## Sr3B2N4 (Pm-3m)
r2SCAN+rVV10 results
formation energy from the elements: -1.32 eV/atom